compound, symmetry, system, method, remark, result
cubic AlRuCrHf, No. 216, ↑↑↓↓ spin order, HSE06 hybrid DFT, -, maximum site-projected spin moment 3.046 μ_B; energy relative to the ferromagnetically initialized state 257.7 meV per Cr atom
rhombohedral Al4InAs4Sb, No. 160, -1% isotropic strain within the (0001) plane, GFN1-xTB (tight binding), -, strain energy 1.671 meV atom⁻¹; direction-averaged in-plane stress σip (positive for tension) -1.133 GPa
triclinic C5H5NSe3, No. 2, -, PET-OMat-S+D3(BJ) (machine-learned potential), -, mean atomic volume 13.0 A^3/atom
LiNbFeSn, F-43m, -, MS2, doubtful: it includes the strain energy of another functional's geometry, ΔHf -0.21 eV per atom
monoclinic C6Br6, No. 14, -, rVV10, -, hole effective mass mh* harmonically averaged over directions 1.973 m₀
trigonal AgCu4Ir, No. 156, under uniaxial strain of +1% in the [11-20] direction, DFT (PBEsol), -, mean atomic volume 12.9 A^3/atom
NbNi4Co, F-43m, -, r2SCAN meta-GGA, -, mean atomic volume 11.8 A^3/atom
triclinic IAtCl2, No. 2, -, rVV10, -, mean atomic volume 34.8 A^3/atom
Mn2IrCo2PdGa2, P-4m2, at 4 GPa, LAK, -, total magnetic moment per atom 1.21 μ_B/atom
ZrGe, Pnma, -1.5% biaxial strain in the (001) plane, CHGNet 0.3.0 (machine-learned potential), -, strain energy 3.741 meV atom⁻¹; direction-averaged in-plane stress σip (positive for tension) -2.302 GPa
orthorhombic Ni6CoMn, No. 25, under uniaxial strain of -0.75% in the [001] direction, DFT (PBEsol), -, mean atomic volume 10.6 A^3/atom
hexagonal InZr6Si, No. 187, -, optB88-vdW, doubtful: it includes the strain energy of another functional's geometry, ΔHf -0.27 eV per atom
cubic V2MgS4, No. 227, ↑↑↓↓ spin order, DFT (PBEsol), -, total magnetic moment per atom 0.00 μ_B/atom
cubic Fe3V, No. 223, -, LAK, doubtful, total magnetic moment per atom 1.40 μ_B/atom
tetragonal ZnPt3Mg4, No. 123, -, DFT (PBEsol), -, ΔHf -0.65 eV per atom
tetragonal FeMn3Y2Si4, No. 115, "+1.5% shear, axes [001] and [110]", DFT (PBEsol), -, "near-Fermi-level density of states (DOS, window half-width ≈ 0.2 eV) 0.496 states/eV per atom; spin polarization near the Fermi level -12.20 %; maximum site-projected spin moment 1.976 μ_B; strain energy 0.991 meV atom⁻¹; shear stress τ 1.432 GPa"
cubic CoBaNaH6, No. 216, -, r2SCAN-L, -, theoretical VBM–CBM gap 2.16 eV
tetragonal Ni3Pt4Mo, No. 139, at 1.5 GPa, r2SCAN meta-GGA, -, ΔV/V0 -0.572 %
trigonal NiCo2Zr3Si3, No. 156, -, r2SCAN+rVV10, -, "near-Fermi-level density of states (DOS, window half-width ≈ 0.2 eV) 0.269 states/eV per atom"
CaZrN2, P4/nmm, -, HSE06 hybrid DFT, -, "theoretical direct gap Eg,dir 2.592 eV; median of the energy distribution of optical transitions 7.099 eV"
rhombohedral Ni2BaSi, No. 160, -, r2SCAN+rVV10, -, "near-Fermi-level density of states (DOS, window half-width ≈ 0.2 eV) 0.788 states/eV per atom"
trigonal CrMgRbCsH6, No. 156, FM, DFT (PBEsol), -, mean atomic volume 16.3 A^3/atom
trigonal NaCsTeSe, No. 156, -, r2SCAN meta-GGA, -, ΔHf -0.97 eV per atom
tetragonal lithium, No. 139, -, HSEsol, -, "near-Fermi-level density of states (DOS, window half-width ≈ 0.4 eV) 0.401 states/eV per atom"